## ZnCdS2 [P4/nmm], SL with (m, n) = (2, 2)
SevenNet-l3i5 (machine-learned potential) results
cell volume per atom: 18.9 Å³ per atom

## Al6BiSbTe4 [P4/nmm], SL with (m, n) = (2, 2)
DFT (r2SCAN) results
cell volume per atom: 24.8 Å³ per atom